Computed values

When wolframite-type MoZnO4 is calculated with r2SCANh, the net magnetization is 0.00 μB per atom.

We ran r²SCAN on MoSi2-type ZnTi2 and found that its net magnetization is 0.00 μB per atom.